Computed values

formula & symmetry & method & result \\
\hline
BiBrSr4Te2 & I4/mmm & PBEsol & elastic constant C13 9.74 GPa; elastic constant C33 63.97 GPa; elastic constant C44 12.90 GPa; Poisson's ratio (Hill average) 0.246; longitudinal speed of sound in a polycrystal 3.318 km/s; transverse speed of sound in a polycrystal 1.926 km/s \\
lanthanum oxytelluride (La2O2Te) & P-3m1 & PBEsol & elastic constant C13 60.56 GPa; elastic constant C33 163.2 GPa; elastic constant C44 57.71 GPa; Poisson's ratio (Hill average) 0.278; longitudinal speed of sound in a polycrystal 4.771 km/s; transverse speed of sound in a polycrystal 2.645 km/s \\
Hf-Mn-Pt compound HfMn2Pt9 & P-3m1 & r²SCAN & elastic constant C13 154.5 GPa; elastic constant C33 394.5 GPa; elastic constant C44 84.78 GPa; largest spin moment on one atom 4.213 μB; Poisson's ratio (Hill average) 0.322; longitudinal speed of sound in a polycrystal 4.425 km/s \\
BaCuIn & P-6m2 & PBEsol & elastic constant C13 28.65 GPa; elastic constant C33 38.30 GPa; elastic constant C44 15.43 GPa; Drude plasma energy (mean over directions) 4.639 eV; Drude plasma energy (in the basal plane) 4.774 eV; Drude plasma energy (along c) 4.357 eV \\
La-Ir-Ag compound La2IrAg & P4/mmm & HSE06 & elastic constant C13 62.76 GPa; elastic constant C33 118.1 GPa; elastic constant C44 23.75 GPa; Poisson's ratio (Hill average) 0.352; longitudinal speed of sound in a polycrystal 3.447 km/s; transverse speed of sound in a polycrystal 1.647 km/s \\
lithium calcium nitride LiCaN & P42/mmc & PBEsol & elastic constant C13 34.76 GPa; elastic constant C33 123.9 GPa; elastic constant C44 33.44 GPa; Poisson's ratio (Hill average) 0.258; longitudinal speed of sound in a polycrystal 7.407 km/s; transverse speed of sound in a polycrystal 4.229 km/s \\
potassium aluminum sulfide KAlS2 & I-4m2 & PBEsol & elastic constant C13 21.82 GPa; elastic constant C33 74.49 GPa; elastic constant C44 21.11 GPa; Poisson's ratio (Hill average) 0.271; longitudinal speed of sound in a polycrystal 5.562 km/s; transverse speed of sound in a polycrystal 3.120 km/s \\
Nb-Co-Mo compound Nb3CoMo4 & P4/mmm & PBEsol & elastic constant C13 158.1 GPa; elastic constant C33 362.7 GPa; elastic constant C44 65.80 GPa; largest spin moment on one atom 1.081 μB; Poisson's ratio (Hill average) 0.343; longitudinal speed of sound in a polycrystal 5.920 km/s \\
Ti-Ta-Bi compound Ti2TaBi & P4/mmm & PBEsol & elastic constant C13 82.24 GPa; elastic constant C33 227.9 GPa; elastic constant C44 74.25 GPa; Poisson's ratio (Hill average) 0.279; longitudinal speed of sound in a polycrystal 4.522 km/s; transverse speed of sound in a polycrystal 2.504 km/s \\
Ti-Hf-Ni compound Ti2HfNi & P4/mmm & HSE06 & elastic constant C13 97.19 GPa; elastic constant C33 180.4 GPa; elastic constant C44 59.02 GPa; Poisson's ratio (Hill average) 0.303; longitudinal speed of sound in a polycrystal 5.038 km/s; transverse speed of sound in a polycrystal 2.676 km/s \\
CuPd2 & I4/mmm & r²SCAN & elastic constant C13 159.4 GPa; elastic constant C33 206.0 GPa; elastic constant C44 88.17 GPa; Poisson's ratio (Hill average) 0.358; longitudinal speed of sound in a polycrystal 4.788 km/s; transverse speed of sound in a polycrystal 2.251 km/s \\
AcN4PZn2 & I-42m & PBEsol & elastic constant C13 123.3 GPa; elastic constant C33 177.4 GPa; elastic constant C44 84.17 GPa; Poisson's ratio (Hill average) 0.303; longitudinal speed of sound in a polycrystal 5.861 km/s; transverse speed of sound in a polycrystal 3.115 km/s \\
Ta-Au-Zn compound Ta2AuZn & P4/mmm & PBEsol & elastic constant C13 159.2 GPa; elastic constant C33 268.4 GPa; elastic constant C44 130.1 GPa; Drude plasma energy (mean over directions) 5.806 eV; Drude plasma energy (in the basal plane) 6.513 eV; Drude plasma energy (along c) 4.037 eV \\
Sr-Mg-Zn compound SrMgZn2 & R-3m & HSE06 & elastic constant C13 14.07 GPa; elastic constant C33 48.39 GPa; elastic constant C44 10.56 GPa; Poisson's ratio (Hill average) 0.279; longitudinal speed of sound in a polycrystal 3.809 km/s; transverse speed of sound in a polycrystal 2.109 km/s \\
Zr2WRh & P4/mmm & PBEsol & elastic constant C13 129.8 GPa; elastic constant C33 271.8 GPa; elastic constant C44 66.25 GPa; Drude plasma energy (mean over directions) 4.774 eV; Drude plasma energy (in the basal plane) 4.981 eV; Drude plasma energy (along c) 4.330 eV \\
yttrium indium sulfide YInS2 & R-3m & PBEsol & elastic constant C13 30.76 GPa; elastic constant C33 93.24 GPa; elastic constant C44 26.81 GPa; Poisson's ratio (Hill average) 0.260; longitudinal speed of sound in a polycrystal 4.325 km/s; transverse speed of sound in a polycrystal 2.465 km/s \\
VMnGa & I4mm & HSE06 & elastic constant C13 137.7 GPa; elastic constant C33 272.0 GPa; elastic constant C44 128.8 GPa; Poisson's ratio (Hill average) 0.259; longitudinal speed of sound in a polycrystal 6.729 km/s; transverse speed of sound in a polycrystal 3.839 km/s \\
ordered Mg0.2Cd0.8Se & I-4 & PBEsol & elastic constant C13 45.11 GPa; elastic constant C33 62.47 GPa; elastic constant C44 22.18 GPa; Poisson's ratio (Hill average) 0.364; longitudinal speed of sound in a polycrystal 3.698 km/s; transverse speed of sound in a polycrystal 1.710 km/s \\
CaLuTeSe & R3m & PBEsol & elastic constant C13 45.62 GPa; elastic constant C33 94.08 GPa; elastic constant C44 52.42 GPa; Drude plasma energy (mean over directions) 4.042 eV; Drude plasma energy (in the basal plane) 4.389 eV; Drude plasma energy (along c) 3.238 eV \\
Hf-Zr-Mo-Ga compound HfZrMoGa & P4mm & PBEsol & elastic constant C13 101.6 GPa; elastic constant C33 191.4 GPa; elastic constant C44 55.81 GPa; Drude plasma energy (mean over directions) 4.240 eV; Drude plasma energy (in the basal plane) 4.596 eV; Drude plasma energy (along c) 3.417 eV \\
tin zirconium bromide SnZrBr6 & R-3 & AM05 & elastic constant C13 8.57 GPa; elastic constant C33 26.46 GPa; elastic constant C44 13.95 GPa; Poisson's ratio (Hill average) 0.174; longitudinal speed of sound in a polycrystal 2.316 km/s; transverse speed of sound in a polycrystal 1.455 km/s \\
Ba-Mg compound Ba2Mg & I4/mmm & PBEsol & elastic constant C13 9.32 GPa; elastic constant C33 14.60 GPa; elastic constant C44 11.92 GPa; Drude plasma energy (mean over directions) 3.089 eV; Drude plasma energy (in the basal plane) 3.344 eV; resistivity times mean free path, ρλ (mean over directions) 19.49 10⁻¹⁶ Ω m² \\
Y-Zn-Ga compound YZnGa2 & P4/mmm & HSE06 & elastic constant C13 39.86 GPa; elastic constant C33 146.9 GPa; elastic constant C44 61.23 GPa; Poisson's ratio (Hill average) 0.191; longitudinal speed of sound in a polycrystal 4.818 km/s; transverse speed of sound in a polycrystal 2.978 km/s \\
Cu2InAlS4 & I-42m & PBEsol & elastic constant C13 69.81 GPa; elastic constant C33 107.6 GPa; elastic constant C44 41.17 GPa; Poisson's ratio (Hill average) 0.337; longitudinal speed of sound in a polycrystal 5.408 km/s; transverse speed of sound in a polycrystal 2.682 km/s \\
Ba2H2Se & P-3m1 & HSE06 & elastic constant C13 21.87 GPa; elastic constant C33 60.38 GPa; elastic constant C44 21.78 GPa; Poisson's ratio (Hill average) 0.249; longitudinal speed of sound in a polycrystal 3.682 km/s; transverse speed of sound in a polycrystal 2.128 km/s \\
Al2SSi & I-42d & LDA & elastic constant C13 54.68 GPa; elastic constant C33 107.2 GPa; elastic constant C44 44.72 GPa; Poisson's ratio (Hill average) 0.292; longitudinal speed of sound in a polycrystal 7.243 km/s; transverse speed of sound in a polycrystal 3.925 km/s \\
V-Zn compound V3Zn & P4/mmm & PBEsol & elastic constant C13 133.9 GPa; elastic constant C33 218.3 GPa; elastic constant C44 48.06 GPa; Drude plasma energy (mean over directions) 4.504 eV; Drude plasma energy (in the basal plane) 4.801 eV; Drude plasma energy (along c) 3.843 eV \\
Ir-Ni compound IrNi & P4/mmm & PBEsol & elastic constant C13 248.1 GPa; elastic constant C33 378.4 GPa; elastic constant C44 202.9 GPa; Poisson's ratio (Hill average) 0.296; longitudinal speed of sound in a polycrystal 5.457 km/s; transverse speed of sound in a polycrystal 2.937 km/s \\
At3Ba4H4I & I4mm & PBEsol & elastic constant C13 18.60 GPa; elastic constant C33 31.28 GPa; elastic constant C44 18.08 GPa; Poisson's ratio (Hill average) 0.251; longitudinal speed of sound in a polycrystal 2.765 km/s; transverse speed of sound in a polycrystal 1.594 km/s \\
Cs2MgPbSe4 & I-42m & PBEsol & elastic constant C13 7.60 GPa; elastic constant C33 64.40 GPa; elastic constant C44 8.15 GPa; Poisson's ratio (Hill average) 0.281; longitudinal speed of sound in a polycrystal 2.550 km/s; transverse speed of sound in a polycrystal 1.407 km/s \\
Mg-Ag-Zn compound MgAgZn2 & I-4m2 & PBEsol & elastic constant C13 75.06 GPa; elastic constant C33 85.07 GPa; elastic constant C44 37.03 GPa; Drude plasma energy (mean over directions) 7.383 eV; Drude plasma energy (in the basal plane) 7.661 eV; Drude plasma energy (along c) 6.792 eV \\
Ba4N2HCl & R-3m & HSE06 & elastic constant C13 21.84 GPa; elastic constant C33 65.22 GPa; elastic constant C44 19.15 GPa; Poisson's ratio (Hill average) 0.280; longitudinal speed of sound in a polycrystal 3.635 km/s; transverse speed of sound in a polycrystal 2.011 km/s \\